* Ti-Nb-Mo-Zn compound TiNbMoZn (space group P4mm, tetragonal): r2SCAN meta-GGA calculated energy gap 0.00 eV
* FeNi5 (space group Pmmm): DFT (PBEsol) magnetization M 0.95 Bohr magnetons per atom
* niobium molybdenum oxide (NbMoO$_4$) (space group I-4m2, tetragonal), neutral molybdenum-on-niobium antisite (MoNb), 30-atom cell, chemical potentials of the pure elements: r2SCAN meta-GGA energy of formation 2.52 eV
* Pd$_2$AgY$_3$Si$_2$Ge (space group Amm2, orthorhombic): r2SCAN meta-GGA density of electronic states g(E) within roughly 0.4 eV on either side of the Fermi level 0.477 states/eV per atom, ΔE$_{mix}$ vs. P-62m Y$_3$Ag$_3$Si$_2$Ge and P-62m Y$_3$Pd$_3$Si$_2$Ge 6.220 meV/atom
* Sr-Ag compound Sr$_4$Ag (space group Fdd2, orthorhombic), (010) facet, 11.3-Å-thick slab: r2SCAN meta-GGA specific surface energy 0.48 J/m²
* Pt-Ni-Cu compound Pt$_2$NiCu$_3$ (space group C2/m, monoclinic), (100) facet, 11.7-Å-thick slab: HSE06 hybrid DFT (remark: doubtful: it includes the strain energy of another functional's geometry) specific surface energy 1.89 J/m²
* AuNbS3 (space group Cmcm), neutral S interstitial, 30-atom cell, from the pure elements: PET-MAD-S 1.6 (machine-learned potential) energy of formation 1.53 eV
* Si4CSnGe2 (space group Cm): DFT-LDA mean atomic volume 18.7 Å³ per atom
* Sc$_5$CSe$_4$ (space group I4/m, tetragonal), sulfur at the selenium position (SSe), 1-in-12 replacement: DFT (PBEsol) energy of substitution -0.61 eV
* chalcopyrite SnZnN$_2$ (space group I-42d, tetragonal), (110) facet, 8.4-Å-thick slab: r2SCAN meta-GGA CBM depth below vacuum 4.91 eV
* La-Co-In compound LaCoIn$_5$ (space group P4/mmm, tetragonal), iron at the cobalt position (FeCo), 1-in-4 replacement: SevenNet-0 (machine-learned potential) energy of substitution 0.41 eV
* scandium indium gallium nitride (Sc$_5$InGaN$_7$) (space group R3m, rhombohedral): r2SCAN meta-GGA formation enthalpy -1.58 eV/atom
* calcium rhodium gallium germanide (Ca$_3$RhGa$_3$Ge$_2$) (space group P-62m, hexagonal), (10-10) facet, 5.9-Å-thick slab: DFT (PBEsol) work function φ 3.40 eV
* Hf-Au-Ag compound HfAuAg (space group P4/mmm, tetragonal): HSE06 hybrid DFT density of electronic states g(E) within roughly 0.2 eV on either side of the Fermi level 0.327 states/eV per atom
* cesium gold hydride (CsAuH$_3$) (space group I4/mmm, tetragonal), (100) facet, 9.3-Å-thick slab: r2SCAN meta-GGA calculated energy gap 3.47 eV
* GaAl$_2$La$_3$Ca$_6$N$_3$ (space group C2/m, monoclinic): r2SCAN meta-GGA mean atomic volume 24.3 Å³ per atom